## cyclo[C(CH2CH3)(O)CHCHCHCH]* → EtCp* + O* on Ru(0001)
RPBE//rev-vdW-DF2 results
activation barrier from the adsorbed reactant: 0.20 eV

## single tantalum adatom on the (111) surface of TiN with a full monolayer of oxygen where the next nitrogen layer would be
RPBE results
remark: the same calculation in r2SCAN+rVV10 missed its lab check on barriers; an idealized termination
hopping diffusion barrier in the easiest direction: 1.022 eV